First-principles data

DFT (r2SCAN) gives Cu2ZnO3 (Pmmn) (at 300 kelvin) a lattice thermal conductivity along the a axis within a single 100 nm grain of 11 W/m-K, an intragrain lattice thermal conductivity along b for a grain size of 100 nm of 6.3 W/m-K and a κL ∥ c (within one 100 nm grain) of 3.4 W/m-K.
DFT (r2SCAN) gives SrSiTeO6 (P312) a minimum silicon–oxygen bond distance d_min of 1.80 angstrom, a minimum tellurium–oxygen bond distance d_min of 1.93 angstrom and a minimum strontium–oxygen bond distance d_min of 2.53 angstrom.
DFT (r2SCAN) predicts that DyGa6 (P4/nbm) has a ΔEf of -0.35 eV/atom.
DFT (r2SCAN) gives 3R-CuScO2 (remark: without LO-TO splitting) a highest phonon wavenumber at q = 0 (without LO–TO splitting) of 700 cm^-1.
HSE06 + spin-orbit coupling gives holes in KBN2H6 (P21) (remark: The holes are so heavy that they may hop rather than move in bands, which the calculation assumes) a peak relaxation-time-normalized power factor at 300 K of 14 ×10¹⁰ W/(m K² s), a peak relaxation-time-normalized power factor at 600 K of 22 ×10¹⁰ W/(m K² s) and a peak relaxation-time-normalized power factor at 900 K of 25 ×10¹⁰ W/(m K² s).
DFT (r2SCAN) gives RbClO4 (Pnma) a wavenumber of the most intense infrared band of 1080 cm^-1, an integrated intensity of the strongest infrared absorption band of 638 km/mol, a total IR intensity of 2069 km/mol and a maximum polar-mode LO frequency ωLO of 1194 cm^-1.
DFT (r2SCAN) gives AsPO5 (P212121) a specific heat at constant volume at 298 K of 0.577 J/(g K).
DFT (r2SCAN) gives EuHBr (P4/nmm) (at 300 kelvin) a percentage ratio of third-order to harmonic forces under classical thermal sampling of 20, a percentage contribution of four-phonon processes to the scattering of heat-carrying phonons of 18 and a 100 × κC/(κP + κC) of 3.